DFT results

1. oxygen adsorbed on Re(0001) strained by +1.5%: the mean of r²SCAN and BEEF-vdW adsorption energy E$_{ads}$ of O at 1/4 monolayer -3.66 eV, differential O adsorption energy from 1/4 to 1/2 ML -3.52 eV, differential E$_{ad}$ of O (θ from 1/2 to 1 ML) -3.06 eV, work function at 1/4 ML relative to the clean surface 0.10 eV, wavenumber of the perpendicular mode of adsorbed O at 1/4 ML 525 cm-1, energy change ΔE for reversing the order of the top two layers beneath an oxygen adlayer 0.00 eV atom⁻¹
2. Σ = 5 (210) grain boundary in pure copper: LDA (SIESTA, on a learned potential's structure, single-ζ) RA product 0.14 fΩ m²
3. a (10-11) grain boundary in Ru with O in hole 1 and O for its roomy atom: r²SCAN (our DFT code, on a learned potential's structure) RA product 0.969 fΩ m²
4. SiH$_2$ insertion into H$_3$C-GeH$_3$: ωB97M-V (Psi4) ΔE‡ for insertion 57.39 kJ mol⁻¹
5. a (10-11) grain boundary in Ru: r²SCAN (VASP, on a learned potential's structure, cutoff ev: 450, mesh ang: 45, semicore: True) specific grain-boundary energy 0.581 J/m2
6. B_Ge in the amorphous layer of the a-Ti$_{0.50}$(Si,Ge)0.50/Si$_{0.5}$Ge$_{0.5}$ contact (sample 13, site 1, neighbors: 5 Ti + 1 Ge): HSE06+SOC energy change on segregation from the bulk -0.25 eV, change in electron barrier height (ΔΦ$_B$,n) 0.152 eV
7. second form of the Σ11(332) GB in rhodium with an interstitial sulfur impurity in cavity 1 (2-fold simulation cell): PET-MAD (a learned potential) E$_{seg}$ per defect -2.52 eV, excess volume per unit area 0.355 Å
8. Σ11(332) grain boundary in molybdenum with host atoms replaced by oxygen at the most spacious site and by sulfur at the most crowded site: HSE06 (our DFT code, on a learned potential's structure, coarse mesh) E$_{seg}$ per defect -1.72 eV
9. B_i in the a-Ti$_{0.50}$Si$_{0.50}$ layer of a contact to Si (site 1, coordination 2 Ti + 4 Si, wide sample #8): r²SCAN ΔV (doped − undoped) 4.91 Å^3, energy retained once the dopant has been removed 0.0023 eV, unsigned residual change in volume following dopant removal 0.0091 Å^3
10. Ge hopping along Si²⁺-O-C(for Si³⁺) at a Si(110)/SiO2 interface, model D (across 12: Si-O-Si 134°): HSE06 (VASP, on a learned potential's structure, mesh: 2) E$_f$ (relative to the atom in c-Si) 2.46 eV
11. Si jump along the B–Si(II)–O linkage at the Si(110)–SiO$_2$ interface (B on the Si(0) site, model D, entry no. 25, Si–Si distance of 2.35 Å, Si–O–Si angle of 134°): r²SCAN (VASP, on a learned potential's structure, mesh: 2) total-energy change for the migration step 1.46 eV
12. B diffusion via Si¹⁺–Si¹⁺–O at the Si(110)/SiO$_2$ interface (model A, entry 30, d(Si–Si) = 2.36 Å, ∠Si–O–Si = 143°) at strain ε = -1.2%: HSE06 (CP2K, on relaxed structures, arrangements: 3, mesh: 1, test path: True) migration barrier 1.03 eV
13. O adsorbed on monolayer Ru on Re(0001) after exposure to 300 L of O$_2$ at 600 K: the mean of r²SCAN and BEEF-vdW (remark: a saddle wasn't confirmed) adsorption energy of the last O atoms added -1.99 eV, average E$_{ads}$ of O -2.53 eV
14. O$_{ads}$ on W(110) covered with one monolayer of Al: HSE06 (our DFT code) adsorption energy E$_{ads}$ of O at 1/4 monolayer -4.86 eV, differential O adsorption energy from 1/4 to 1/2 ML -3.84 eV, work function at 1/4 ML relative to the clean surface 0.12 eV
15. S jump along Si(0)-Si(2+)-O in model A of the SiO$_2$/Si(001) interface (entry 30, with Si-Si bond length 2.39 Å and Si-O-Si bond angle 141°): r²SCAN (VASP, on a learned potential's structure, mesh: 2, repeats: 2x2x1) total-energy change for the migration step 1.50 eV
16. Ga substituting for Si in plane 5 (site 2, 4 Si neighbors) at the a-Ti$_{0.50}$Si$_{0.50}$/Si interface, sample 1: r²SCAN (VASP, relaxed) energy change on segregation from the bulk -0.59 eV, change in electron barrier height (ΔΦ$_B$,n) 0.811 eV, ΔV (doped − undoped) -0.0319 Å^3
17. oxygen adsorbed on Ir(111) strained by +3%: the mean of r²SCAN and BEEF-vdW adsorption energy E$_{ads}$ of O at 1/4 monolayer -1.86 eV, differential O adsorption energy from 1/4 to 1/2 ML -1.42 eV, differential E$_{ad}$ of O (θ from 1/2 to 1 ML) -0.79 eV, work function at 1/4 ML relative to the clean surface 0.06 eV, wavenumber of the perpendicular mode of adsorbed O at 1/4 ML 428 cm-1, energy change ΔE for reversing the order of the top two layers beneath an oxygen adlayer 0.00 eV atom⁻¹
18. aluminum substituted for silicon at site 1 (next to 1 Ge and 3 Si) in atomic plane 3 of wide sample 3 of an amorphous Ti$_{0.50}$(Si,Ge)0.50 contact on Si$_{0.5}$Ge$_{0.5}$: HSE06 (our DFT code, unrelaxed) energy change on segregation from the bulk -0.31 eV, change in electron barrier height (ΔΦ$_B$,n) 0.263 eV
19. model 2 of the Σ5(210) boundary in copper doped with oxygen at interstitial position 1: r²SCAN excess volume per unit area 0.497 Å, RA product 0.569 fΩ m²
20. Ge hop via Si2+–O–Si3+ (Si(110)/SiO$_2$ interface, model D, crossing 12, θ(Si–O–Si) = 134°): HSE06 E$_f$ (relative to the atom in c-Si) 3.71 eV, total-energy change for the migration step 0.240 eV, migration barrier 0.76 eV
21. second structural variant of the Σ9(114) W boundary with Cl segregated to the spacious substitutional site: r²SCAN E$_{seg}$ per defect -2.54 eV, excess volume per unit area 0.808 Å
22. O adsorbed on monolayer Pt on Ir(111) after exposure to 30 L of O$_2$ at 400 K: BEEF-vdW (VASP) adsorption energy of the last O atoms added -0.55 eV, average E$_{ads}$ of O -0.47 eV
23. arsenic substituted for silicon at site 1 (next to 2 Ge and 2 Si) in atomic plane 4 of wide sample 3 of an amorphous Ti$_{0.50}$(Si,Ge)0.50 contact on Si$_{0.5}$Ge$_{0.5}$: r²SCAN ΔV (doped − undoped) 2.98 Å^3, energy retained once the dopant has been removed 0.00028 eV, unsigned residual change in volume following dopant removal 0.35 Å^3
24. oxygen on a monolayer of Sc on Hf(0001): BEEF-vdW (VASP, free layers: 3, k points: 12, layers: 7) (remark: may be unconverged) work function at 1/4 ML relative to the clean surface -0.06 eV
25. Sb substituting for Si in plane 4 (site 1, 4 Si neighbors) at the a-Ti$_{0.50}$Si$_{0.50}$/Si interface, sample 17: r²SCAN ΔV (doped − undoped) 8.19 Å^3, energy retained once the dopant has been removed 0.00020 eV, unsigned residual change in volume following dopant removal 0.26 Å^3
26. Sb diffusion via Si⁰–Sn–O (substitutional Sn on the Si²⁺ site) at the SiO$_2$/Si(001) interface (model A, entry 32, d(Si–Si) = 2.36 Å, ∠Si–O–Si = 142°): HSE06 E$_f$ (relative to the atom in c-Si) 0.71 eV
27. a Σ3 twist (110) grain boundary in Mo: r²SCAN specific grain-boundary energy 0.7 J/m2, excess volume per unit area 0.0591 Å
28. Ga substituting for Si in atomic plane 3 of the interface between amorphous Ti$_{0.50}$(Si,Ge)0.50 and Si$_{0.5}$Ge$_{0.5}$ (site 1, coordinated by 3 Ge and 1 Si, sample 4): a tunnelling model on HSE06+SOC log₁₀ of contact resistivity ρ$_c$ in Ω-cm² -9.13
29. a Σ3(111) grain boundary in Rh with P for its roomy atom and Si for its tight atom, in a 2-fold cell: r²SCAN (CP2K, on a learned potential's structure, mesh ang: 28, transmission mesh ang: 130) RA product 1.166 fΩ m²
30. Ru (10$\bar{1}$1) GB + S interstitial (site #1): r²SCAN (CP2K, on a learned potential's structure, mesh ang: 28, transmission mesh ang: 130) RA product 0.712 fΩ m²
31. Σ9(221) coincidence-site-lattice boundary in iridium hosting oxygen in interstitial cavity no. 1: r²SCAN E$_{seg}$ per defect -0.8 eV, specific grain-boundary energy 0.69 J/m2, excess volume per unit area 0.528 Å
32. Mo Σ11(332) with C_i at GB site 3, C_Mo at the loose site and O_Mo at the tight site: r²SCAN (our DFT code, on a learned potential's structure, lead ang: 32, transmission mesh ang: 130) RA product 1.656 fΩ m²